Calculated properties

According to r2SCAN, Ge substituting for Ga (site 4 of 5) in ordered GaAs0.4Sb0.6 in R3m (20% Ge-doped) has a unit cell dimension a of 4.271 Å, a cell parameter along the c axis of 51.47 Å, a mean distance between the dopant and its 4 nearest neighbours of 2.612 Å and a change in average atomic volume of 2.486 %.
According to PET-MAD-S 1.6 (machine-learned potential), BiLaSr in I4/mmm has an incompressibility of 34 GPa.
According to PBE, the (110) facet of C11b PdTi2 (film thickness 8.8 Å) has a density of states within about 0.2 eV of the Fermi energy of 1.399 states/eV per atom.
At the rSCAN level, a freestanding sheet of niobium disulfide (NbS2) in P-3m1 (number of layers: 4) shows a workfunction of 5.57 eV.
At the PBE level, F substituting for C (site 1 of 2) in epsilon-Fe2N-type ditungsten carbide (1 out of 9) shows a substitution energy of 3.12 eV.
According to PBE, a neutral F vacancy defect in cesium hexafluorohafnate (Cs2HfF6) in P-3 (periodic cell with 27 atoms) has a total spin magnetic moment of the cell of 1 μ_B and a maximum spin magnetic moment on a single atom of 0.892 μ_B.
At the PBE level, a neutral C interstitial in alpha-zirconium monosilicide (periodic cell with 32 atoms) shows a density of states within about 0.4 eV of the Fermi energy of 0.330 states/eV per atom.
According to r2SCAN+D3(BJ), a sheet of Hf2SSe2Te in Pm (2 layers) has a cleavage energy of 0.33 J m-2.
At the PBE+D3(BJ) level, a sheet of CaH2O2 in P-3m1 (3 layers) shows a cleavage energy of 0.53 J m-2.
According to PBEsol, the neutral Sn self-interstitial in zinc-blende Sn0.5Ge0.5 (periodic cell with 32 atoms) has a greatest distance moved by any host atom of 0.155 Å.
According to PBE, a neutral Mo-on-W antisite defect in Mo2WSi6 in C222 (36-atom cell, μi = μi(pure element)) (remark: doubtful: it includes the strain energy of another functional's geometry) has an E_f of -0.59 eV.
According to PBE, the (11-20) facet of SnBeAs2 in R3m (film thickness 7.9 Å) (remark: doubtful: it includes the strain energy of another functional's geometry) has a surface formation energy of 0.62 J m-2.